First-principles data

[r²SCAN+rVV10] monoclinic B14As3P11(50-1) slab (space group C2): specific surface energy = 2.18 J/m2
[GGA-PBEsol] triclinic V5Se8(100) slab (space group P-1): specific surface energy = 0.40 J/m2
[r²SCAN] cubic Ti16Ru15Cu(111) slab (space group Fm-3m): specific surface energy = 2.87 J/m2
[r²SCAN] triclinic PbGe7O16(-112) slab (space group P1) (remark: may be polar): specific surface energy = 0.65 J/m2
[r²SCAN+rVV10] Ba2PdH4 (space group Pnma), (001) surface: specific surface energy = 0.60 J/m2
[r²SCAN] Y5Cu4Sb3 (space group P-3m1), (01-13) surface: specific surface energy = 0.90 J/m2
[r²SCAN] Zn2PCl (space group I-42d), (211) surface: specific surface energy = 0.50 J/m2
[r²SCAN] trigonal WAlGe(2-1-11) slab (space group P3212): specific surface energy = 1.86 J/m2
[r²SCAN] orthorhombic YPd4Cu6Au2(031) slab (space group Immm): specific surface energy = 1.50 J/m2
[r²SCAN] triclinic Sr2La2Mg2TaSbO12(100) slab (space group P1): specific surface energy = 1.48 J/m2
[r²SCAN+rVV10] monoclinic thorium tritelluride(001) slab (space group P21/m): specific surface energy = 0.15 J/m2
[r²SCAN+rVV10] Ge4TeSe3 (space group R3m), (10-14) surface: specific surface energy = 0.33 J/m2
[r²SCAN] hexagonal ScTi2GeN2(0001) slab (space group P63mc): specific surface energy = 2.24 J/m2
[r²SCAN] Li8MgNi (space group P4mm), (111) surface: specific surface energy = 0.61 J/m2
[r²SCAN] AlB2-type hafnium diboride(11-22) slab: specific surface energy = 3.18 J/m2
[r²SCAN+U+rVV10] orthorhombic cupric chromate(011) slab (space group Cmcm): specific surface energy = 0.63 J/m2